Interstitial fluorine at the 30° Shockley partial with an arsenic core in gallium arsenide (F4̄3m, cubic) (Burgers vector 1/6⟨112⟩, line along ⟨110⟩, glide plane (111), core structure: glide set, with its core atoms paired along the line, one defect per 16.0 Å of line) was studied in HSE06 on r²SCAN geometries (remark: not checked against measurements), where its most stable charge state (at the core, Fermi level at mid-gap) equals -1 e, its most stable charge state (in the bulk, Fermi level at mid-gap) equals -1 e and its transition level above the bulk valence band (+1/-1, in the bulk) equals 0.23 eV.

an Co atom inserted into amorphous La₂Hf₂O₇ (Fermi level at mid-gap) was studied in HSE06 on r²SCAN geometries (remark: not checked against measurements; a learned potential made the glass), where its most stable charge state equals 2 e.

Within DD-PBE0 on r²SCAN geometries, an Ca atom inserted into amorphous In₂O₃ (Fermi level at mid-gap) (remark: not checked against measurements; a learned potential made the glass) is found to have a most stable charge state of 2 e.

an Y atom inserted into amorphous AlN (Fermi level at mid-gap) was studied in HSE06 on r²SCAN geometries (remark: not checked against measurements; a learned potential made the glass), where its most stable charge state equals 1 e.

Within r²SCAN+rVV10 on r²SCAN geometries, an Pt atom inserted into amorphous HfO₂ (Fermi level at mid-gap) (remark: not checked against measurements; a learned potential made the glass) is found to have a most stable charge state of 0.00 e.

an extra Ge atom in amorphous TiO2 (Fermi level at mid-gap) was studied in DD-PBE0 on r²SCAN geometries (remark: not checked against measurements; a learned potential made the glass), where its most stable charge state equals 4 e.

Within r²SCAN+rVV10 on r²SCAN geometries, an extra Sn atom in phosphosilicate glass with one P to eight Si (Fermi level at mid-gap) (remark: not checked against measurements; the glass is a bond-switching model; no lower charge was tried) is found to have a most stable charge state of 0.00 e.

Within DD-PBE0 on r²SCAN geometries, an Ru atom inserted into amorphous Y₂O₃ (Fermi level at mid-gap) (remark: not checked against measurements; a learned potential made the glass) is found to have a most stable charge state of 2 e.

Within r²SCAN, an extra Ti atom in organosilicate glass (SiCOH) with CH₂ as a quarter of its bridges (Fermi level at mid-gap) (remark: not checked against measurements; the glass is a bond-switching model) is found to have a most stable charge state of 1 e.

Within HSE06 on r²SCAN geometries, Ge on P's site at the P core of the 90° Shockley partial in InP (F-43m) (Burgers vector 1/6⟨112⟩, line along ⟨110⟩, glide plane (111), core structure: glide set, with the double-period reconstruction, one defect per 16.7 Å of line) (remark: not checked against measurements) is found to have a most stable charge state (at the core, Fermi level at mid-gap) of -1 e, a most stable charge state (in the bulk, Fermi level at mid-gap) of -1 e and a transition level above the bulk valence band (0/-1, in the bulk) of 0.22 eV.

Within HSE06 on r²SCAN geometries, the O-site vacancy at the screw-type threading dislocation with Burgers vector c in zinc oxide (P6₃mc, hexagonal) (Burgers vector [0001], line along [0001], lowest core structure found, one defect per 10.4 Å of line) (remark: not checked against measurements) is found to have a most stable charge state (at the core, Fermi level at mid-gap) of 2 e, a most stable charge state (in the bulk, Fermi level at mid-gap) of 2 e, a transition level above the bulk valence band (+2/0, at the core) of 2.10 eV and a transition level above the bulk valence band (+2/0, in the bulk) of 1.62 eV.

N substituting for Ge at the 90° Shockley partial in germanium (Fd3̄m, cubic) (Burgers vector 1/6⟨112⟩, line along ⟨110⟩, glide plane (111), core structure: glide set, with the double-period reconstruction, one defect per 16.1 Å of line) was studied in HSE06 on r²SCAN geometries (remark: not checked against measurements; an electronic state is unsure), where its most stable charge state (at the core, Fermi level at mid-gap) equals -1 e, its most stable charge state (in the bulk, Fermi level at mid-gap) equals -1 e, its transition level above the bulk valence band (+1/-1, at the core) equals 0.22 eV, its transition level above the bulk valence band (+1/0, in the bulk) equals 0.34 eV and its transition level above the bulk valence band (0/-1, in the bulk) equals 0.36 eV.

Within PBEsol on r²SCAN geometries, Ag_i in CDO (SiCOH), CH3/Si = 2/3 (Fermi level at mid-gap) (remark: not checked against measurements; the glass is a bond-switching model) is found to have a most stable charge state of 1 e.